First-principles data

1. RbC in P-62m: DFT-r2SCAN lowest ω_opt(Γ) (< 0 if imaginary) -33.93 1/cm, one-third of the trace of the high-frequency dielectric tensor 2.639, n_avg (long-wavelength limit, mean over directions) 1.625, double refraction (n_e − n_o) 0.087
2. BaGa2O4 in I41/a: EV93 effective mass of electrons 0.35 m_0
3. AlSbO4 in Cmcm: DFT-PBEsol volume 11.5 Å³ per atom
4. double perovskite LiLa2NbO6: WC theoretical VBM–CBM gap 3.42 eV
5. V2S3 in R-3c, at 2 GPa: HISS theoretical VBM–CBM gap 0.00 eV
6. La3FeBi in R3m, +1% biaxial strain in the (0001) plane: vdW-DF3-opt1 volume 28.9 Å³ per atom
7. BiTlF6 in R-3, +2.4% biaxial strain in the (10-10) plane: DFT-HSE06 theoretical E_g (direct) 4.272 eV
8. Y2LuAlS6 in R3: DFT-r2SCAN lowest ω_opt(Γ) (< 0 if imaginary) 89.22 1/cm, one-third of the trace of the high-frequency dielectric tensor 5.994, n_avg (long-wavelength limit, mean over directions) 2.448, double refraction (n_e − n_o) -0.017
9. LaSc3Se4O4 in C2: DFT-HSE06 heat of formation -2.50 eV/atom
10. Cd2SnSe4 in I-42m: PET-OMat-S (machine-learned potential) heat of formation -0.50 eV/atom
11. ZrPt2SSe5 in P3m1, +2.25% uniaxial strain along [0001]: LDA+SOC DOS near E_F (about ±0.2 eV) 0.144 states/eV per atom
12. MoV in Pm-3m: HSEsol volume 13.8 Å³ per atom
13. Sc2AlN3 in Immm, +2.4% uniaxial strain along [010]: DFT-PBEsol strain-induced change in total energy 5.196 meV atom⁻¹, axial stress under uniaxial loading (tensile positive) 6.666 GPa
14. YAl3O6 in R3, +2.25% uniaxial strain along [0001], other dimensions held: DFT-r2SCAN strain-induced change in total energy 4.912 meV atom⁻¹, axial stress under uniaxial loading (tensile positive) 7.146 GPa
15. Ba2GdTaO6 in Fm-3m, on the lattice of Ba2ScTaO6: DD-r2SCANH magnetic moment per atom 0.70 μB/atom
16. Al3N2As in P63mc: DFT-r2SCAN volume 13.8 Å³ per atom